Computed values

| Compound | Space group | Case | Functional | Remark | Result |
|---|---|---|---|---|---|
| Ba₂UCoO₆ | Fm3̄m | - | LDA+U | doubtful | average DOS within approximately ±0.4 eV of the Fermi level 0.439 states/eV per atom; spin polarisation in the vicinity of the Fermi level -68.39 % |
| SrLaAg2Ge2 | P-3m1 | neutral La interstitial, 24-atom cell | DFT-PBEsol | - | average DOS within approximately ±0.4 eV of the Fermi level 0.280 states/eV per atom |
| La3Rh2PtSn3 | P31m | neutral Pt-on-Rh antisite, 27-atom cell | DFT-HSE06 | - | average DOS within approximately ±0.4 eV of the Fermi level 0.376 states/eV per atom |
| Ca₂Ag₈BiSb | P4̄m2 | - | DFT-HSE06 | - | average DOS within approximately ±0.4 eV of the Fermi level 0.317 states/eV per atom; enthalpy of mixing ΔH_mix from the F4̄3m end members CaAg₄Bi and CaAg₄Sb -1.308 meV per atom |
| Ca₃Pt₂Ga₉ | C2/m | - | r²SCAN+SOC | - | average DOS within approximately ±0.4 eV of the Fermi level 0.299 states/eV per atom |
| Ir₃Ni₇ | C2/m | point defect V_Ni (q = 0) (site 2 of 4), supercell size: 30 atoms | DFT-HSE06 | - | average DOS within approximately ±0.4 eV of the Fermi level 0.916 states/eV per atom |
| Ti3TaAl4 | C2/m | neutral H interstitial, 32-atom cell | DFT-PBEsol | - | average DOS within approximately ±0.4 eV of the Fermi level 0.714 states/eV per atom |
| Au₂Cu₂SnSb | I4mm | point defect V_Au (q = 0) (next to 1 Au, 4 Cu, 4 Sb and 1 Sn), supercell size: 30 atoms | SCAN+rVV10 | - | average DOS within approximately ±0.4 eV of the Fermi level 0.337 states/eV per atom |
| Os2O2BrCl3 | C2 | - | DFT (LDA) | doubtful | average DOS within approximately ±0.4 eV of the Fermi level 0.248 states/eV per atom |
| Hf₈Co₄Sn₃Sb | Cm | - | DFT-r2SCAN | - | average DOS within approximately ±0.4 eV of the Fermi level 0.668 states/eV per atom; enthalpy of mixing ΔH_mix from the P21/m end members Hf₂CoSn and Hf₂CoSb 0.576 meV per atom |
| Mn2Co3Ni3 | P4mm | Cu substituting for Co (next to 4 Co, 4 Mn and 4 Ni), 16.7% Cu | DFT-HSE06 | doubtful: the cell isn't fully relaxed | average DOS within approximately ±0.4 eV of the Fermi level 0.276 states/eV per atom; spin polarisation in the vicinity of the Fermi level -24.64 %; cell spin magnetic moment 30.03 μ_B; largest on-site spin moment 3.982 μ_B |
| ZrTaSn₂Se₈ | P2/m | point defect V_Se (q = 0) (next to 2 Sn and 1 Ta), supercell size: 36 atoms | r²SCAN+D3(BJ)+SOC | - | average DOS within approximately ±0.4 eV of the Fermi level 0.170 states/eV per atom |